Simulation summary

We ran HSE06 on Cd$_{\mathrm{Al}}$ in wurtzite aluminium nitride (charge +1, spin 1, about C1 symmetry, nucleus: N with 3 Al at 1.89 to 1.92 Å and 1 Cd at 2.20 Å, with the most spin, mean of 2 alike) and found that its ¹⁴N Fermi contact hyperfine constant is 6.83 MHz, its dipolar hyperfine coupling T of ¹⁴N (A∥ = A$_{iso}$ + 2T) is 13.0 MHz, its ¹⁴N quadrupole coupling constant e²qQ/h is 5.06 MHz, its asymmetry of the EFG tensor is 0.04, its net spin within the atom's Voronoi cell is 0.547 electrons and its net s-electron spin within the atom's projector augmented-wave sphere is 0.012 electrons.
When C on B's site next to a vacancy of B in h-BN in P63/mmc (at the measured lattice, charge 0, spin 1, about Cs symmetry, nucleus: N with 3 B at 1.44 to 1.46 Å, 2.39 Å from the atom with the most spin) is calculated with r2SCAN on HSE06 geometries (remark: not fully relaxed; in a test radical the isotropic part was over 25% off the all-electron value), the ¹⁴N Fermi contact hyperfine constant is 7.29 MHz and the dipolar hyperfine coupling T of ¹⁴N (A∥ = A$_{iso}$ + 2T) is 1.36 MHz.